First-principles data

formula, space group, functional, remark, result
LuMgV2O6, P1, DFT-HSE06, -, formation energy per atom -2.9 eV per atom
Si2O3Cl2, P321, DFT-HSE06, -, calculated VBM–CBM gap 7.3 eV
DyPdSn2, Cmcm, DFT-PBE, 4f moments left out, total magnetic moment per atom 0.0 μ_B/atom
CsAu3S2, Cmcm, r2SCAN+rVV10, -, formation energy per atom -0.5 eV per atom
Cs2MnF4, I4/mmm, r2SCAN+U, -, calculated E_g^dir 4.33 eV
Ta2TeS4, P-3m1, r2SCAN+rVV10, -, V/N 22 A^3/atom
SrLa3Al8, P-4m2, DFT-r2SCAN, -, total magnetic moment per atom 0.0 μ_B/atom
RbNaPdH2, Cmcm, DFT-r2SCAN, -, total magnetic moment per atom 0.0 μ_B/atom
TlSe-type InGaTe2, -, r2SCAN+rVV10, -, mass per unit volume 6.12 g/cm3; ΔE vs. competing phases 79 meV atom⁻¹; cohesive energy per atom 3.02 eV per atom; density of states at the Fermi energy 0.05 per eV per atom
MnCrSe2Br, Pnma, r2SCAN+rVV10, -, formation energy per atom -0.9 eV per atom
Li3CoMnO5, C2/m, r2SCAN+U, -, V/N 8 A^3/atom
CrGeO3, P21/c, r2SCAN+U, -, formation energy per atom -1.7 eV per atom
MnNi8Sb, I41/a, DFT-PBE, -, V/N 12 A^3/atom
UOs2Si2, I4/mmm, DFT-r2SCAN, -, V/N 17 A^3/atom
NpBe2Si2, C2/m, DFT-r2SCAN, -, mass per unit volume 7.06 g/cm3; ΔE vs. competing phases 15 meV atom⁻¹; cohesive energy per atom 4.59 eV per atom; density of states at the Fermi energy 0.46 per eV per atom
CuMnO2(OH)2, Pm, r2SCAN+rVV10, -, formation energy per atom -1.4 eV per atom
Eu2WO2N2, I4/mmm, r2SCAN+rVV10, the magnetic order is undecided, total magnetic moment per atom 2.0 μ_B/atom
Hf2ZnB2, P-6m2, DFT-PBE, -, V/N 14 A^3/atom
Ba3Ni2Tc2O12, P-4m2, r2SCAN+U, -, maximum magnetic moment on an individual atom 1.72 Bohr magnetons; magnetisation μ_0M 0.00 T; energy of the lowest non-ferromagnetic order relative to the ferromagnetic state -9 meV per magnetic atom
LiCuPdI6, R3, r2SCAN+rVV10, -, total magnetic moment per atom 0.0 μ_B/atom
Pr8Si4O17N2, P1, DFT-r2SCAN, -, mass per unit volume 5.66 g/cm3
Sr3Sc2O5Cl2, I4/mmm, r2SCAN+rVV10, -, formation energy per atom -3.4 eV per atom
2H-NbS2, -, r2SCAN+rVV10, -, V/N 20 A^3/atom
Mo5O14Cl2, Cm, DFT-r2SCAN, -, total magnetic moment per atom 0.0 μ_B/atom